With r2SCAN, we obtain for the zirconium iridium silicide ZrIr2Si2 in P4/nmm, No. 129 a small-sphere absorption in water over the 400–700 nm range of 11 μm²/μm³ and a small-sphere absorption in water over the 700–1350 nm range of 6.7 μm²/μm³. With r2SCAN, we obtain for V2Ir5Pd intermetallic in Amm2, No. 38 a density of electronic states at εF of 0.51 per eV per atom. With r²SCAN+rVV10, we obtain for the barium strontium fluoride BaSr2F in Fd-3m, No. 227 (remark: metallic, and in good metals electrons carry most of the heat) a ratio of bulk modulus to shear modulus of 1.73, a compressional wave velocity of 3.41 km/s, a transverse acoustic velocity of 1.95 km/s, an average sound velocity of 2.17 km/s, a TD of 181 K and a minimum lattice contribution to the thermal conductivity of 0.32 W/m·K. With r2SCAN, we obtain for the bismuth copper fluoride BiCuF6 in R-3, No. 148 an in-plane electron effective mass m*ab of 7.2 m_e and an electron mass parallel to the c-axis of 17 m_e. With r2SCAN, we obtain for Zr3Zn4Ga2 intermetallic in C2/m, No. 12 a shortest Zn–Zn bond length of 2.43 Å, a minimum zinc–gallium bond distance d_min of 2.47 Å and a minimum zirconium–zinc bond distance d_min of 2.92 Å. Calculations on Pd2AuGa2 in P4/mbm with r2SCAN yield an average imaginary part of the interband relative permittivity (800–2500 nm) of 25. Calculations on Nb2Fe3Cu intermetallic in P63/mmc, No. 194 with r2SCAN yield a Nb 4d PDOS at EF (states/eV/Nb atom) of 1.06, a Fe 3d PDOS at EF (states/eV/Fe atom) of 0.60 and a Cu 3d PDOS at EF (states/eV/Cu atom) of 0.19. With r²SCAN+rVV10, we obtain for the yttrium indium telluride Y3InTe2 in Immm, No. 71 a Bader partial charge averaged over Y sites of 1.64 e, a Bader partial charge averaged over In sites of -1.91 e and a Bader partial charge averaged over Te sites of -1.50 e. Calculations on Sr2Pt9Al16 intermetallic in Immm, No. 71 with r2SCAN yield a heat of formation of -1.01 eV per atom. Calculations on Hf3MoMn8 intermetallic in P1, No. 1 with r2SCAN yield a computed electronic band gap Eg with SOC included of 0.00 eV. Calculations on Ca2ZnP2 in P63/mmc with r2SCAN yield a density of states effective mass for electrons of 1.4 m_e, an effective density of states for electrons at room temperature of 4e+19 cm^-3, a gap to the next-higher conduction band of 0.01 eV, a hole mass of 0.98 m_e, a hole density-of-states effective mass of 1.4 m_e and an effective valence band density of states (300 K) of 4.4e+19 cm^-3. With r2SCAN, we obtain for ZrRhP in P21/m a small-sphere absorption in water over the 400–700 nm range of 10 μm²/μm³ and a small-sphere absorption in water over the 700–1350 nm range of 3.4 μm²/μm³. With r2SCAN, we obtain for the cobalt iridium silicide CoIrSi in P4/nmm, No. 129 an average imaginary part of the interband relative permittivity (800–2500 nm) of 25. Calculations on Y2ScIn2 in Immm with r2SCAN yield a ρλ along the worst axis of 47.9 ×10⁻¹⁶ Ω m² and a current spin polarization of 37 %. Calculations on Sr2AgZn7 intermetallic in P-4m2, No. 115 with r2SCAN yield an ωp of 5.31 eV, a square root of the mean-square Fermi velocity of 6.62 ×10⁵ m/s, an interconnect figure of merit ρλ of 12.5 ×10⁻¹⁶ Ω m², a ħω_p,min of 4.41 eV, an ωp,max of 5.71 eV and a best-axis ρλ of 10.4 ×10⁻¹⁶ Ω m². With r²SCAN+rVV10 shifted to the HSE06 gap, we obtain for magnesium selenide (MgSe) in P42/mnm, No. 136 a direct-transition absorption onset at α = 1 × 10⁴ cm⁻¹ of 3.75 eV, a computed onset–gap separation (E_onset − E_gap) of 0.11 eV, a direct-transition absorption onset at α = 10 × 10⁴ cm⁻¹ of 4.92 eV, a direct optical absorption coefficient α at λ = 589 nm of 0.00 per μm and an ideal solar cell efficiency for a 0.5 μm thick absorber with direct absorption only of 0.4 %. With r²SCAN+U+rVV10, we obtain for (VO)2F4·3H2O in C2/c, No. 15 a Bader volume averaged over V sites of 7.3 Å^3, a Bader volume averaged over O sites of 16.2 Å^3, a Bader volume averaged over H sites of 1.6 Å^3 and a Bader volume averaged over F sites of 12.9 Å^3. With r2SCAN, we obtain for TiV in P4/nmm a bare Drude plasma energy of 3.87 eV, a lowest volume plasmon energy Ep of 9.20 eV, a total solar absorptance of an opaque surface of 43 %, a daylight transmittance of a 10 nm film of 24 % and an average imaginary part of the interband relative permittivity (800–2500 nm) of 34. With r2SCAN, we obtain for Sr2AuAl3 intermetallic in Fmmm, No. 69 a bare Drude plasma energy of 3.76 eV, a lowest principal unscreened plasma frequency of 2.96 eV, a lowest volume plasmon energy Ep of 2.57 eV, a transparency bandwidth above the plasmon resonance of 0.00 eV, a −ε1/ε2 at 633 nm of 1.5 and a total solar absorptance of an opaque surface of 36 %. Calculations on the lanthanum tin telluride La2SnTe in C2/c, No. 15 with r²SCAN+rVV10 yield a minimum lanthanum–tin bond distance d_min of 3.23 Å and a minimum lanthanum–tellurium bond distance d_min of 3.29 Å. Calculations on AgInSe4Si in I-4, No. 82 with r²SCAN+rVV10 shifted to the HSE06 gap yield an ordinary-ray index of refraction at a wavelength of 589 nm of 2.92 and a refractive index at 589 nm for light polarized along c of 2.88. With r2SCAN, we obtain for the lithium neptunium vanadium sulfide Li3NpV2S6 in C2/m, No. 12 a Bader volume averaged over Li sites of 3.7 Å^3, a Bader volume averaged over Np sites of 18.2 Å^3, a Bader volume averaged over V sites of 10.4 Å^3 and a Bader volume averaged over S sites of 26.8 Å^3. Calculations on V2RhIr9 in P4/mmm with r2SCAN yield an ωp of 5.13 eV, a square root of the mean-square Fermi velocity of 4.27 ×10⁵ m/s, an interconnect figure of merit ρλ of 8.99 ×10⁻¹⁶ Ω m², a ħω_p,min of 4.00 eV, an ωp,max of 5.60 eV and a best-axis ρλ of 7.64 ×10⁻¹⁶ Ω m². With r2SCAN, we obtain for Mg2MoPd9 intermetallic in P4/mmm, No. 123 a bandwidth of hyperbolic dispersion of 0.00 eV and an average imaginary part of the interband relative permittivity (800–2500 nm) of 55. Calculations on Ag2MgSe4Te in Imma, No. 74 with r2SCAN yield a second-order elastic constant C11 of 95.8 GPa, a second-order elastic constant C12 of 56.3 GPa, a second-order elastic constant C13 of 39.3 GPa, a second-order elastic constant C22 of 95.0 GPa, a second-order elastic constant C23 of 49.0 GPa and a second-order elastic constant C33 of 106 GPa. Calculations on Ba2ZnSn2 intermetallic in C2/m, No. 12 with r2SCAN yield a small-sphere absorption in water over the 400–700 nm range of 13 μm²/μm³ and a small-sphere absorption in water over the 700–1350 nm range of 3.2 μm²/μm³. With r2SCAN, we obtain for Al3Ba4F4O20P4Ti in P-1, No. 2 a net magnetization of 0.03 Bohr magnetons per atom. With r2SCAN, we obtain for the francium copper fluoride FrCuF3 in P4/mbm, No. 127 a Cu spin moment magnitude (with SOC) of 0.70 μ_B. With GW (G0W0@r²SCAN), we obtain for the barium magnesium osmium hydride BaMg2OsH8 in P42/mmc, No. 131 a computed bandgap of 3.89 eV. Calculations on the strontium iron fluoride Sr2FeF7 in P21/c, No. 14 with r²SCAN+U yield a shear modulus G of 36.6 GPa, an E-modulus of 95.2 GPa, a Poisson's ratio ν of 0.30, a mass per unit volume of 4.56 g/cm³, a modulus of hydrostatic compression of 79.1 GPa and a universal anisotropy of 0.24. With r2SCAN, we obtain for Ag3GaAl intermetallic in Cmcm, No. 63 a density of electronic states at εF of 0.24 per eV per atom. Calculations on V4Mn5Ru in P4/mmm with r2SCAN yield a lightness in the CIE L*a*b* color space of 77, a CIE a* of 0.00, a yellowness (b*) of -2 and a CIE 1976 a,b chroma of 2.